{"compound": "zinc-blende ZnSe", "space_group": "F-43m", "system": "Be on Zn's site, with the pure elements as reservoirs", "method": "rev-vdW-DF2 with HSE06 band edges", "remark": "not checked against measurements", "formation energy (E_F = E_g/2) [eV]": -0.19, "stable charge state q at midgap E_F [e]": 0.00}